Simulation summary

* SiO₂(001) (I4̄2d) (distorted by relaxation)/ZrN(100): r2SCAN+rVV10 (remark: this method missed its lab check) static dielectric constant κ of the film's parent bulk crystal perpendicular to the interface 4.02, optical dielectric constant of the film's bulk crystal along the film normal 2.21
* ScSi(010)/Y₄C₅(100): r2SCAN+rVV10 work of separation W_sep 1.35 J/m², shortest distance across the interface 2.36 Å, contact potential across the interface -0.81 eV
* PtIn2 on ZnTe(110): DFT-r2SCAN interfacial energy 0.96 J/m²
* Mo₅Si₃(100)/SiC(100) (F4̄3m): r2SCAN+rVV10 shortest distance across the interface 1.85 Å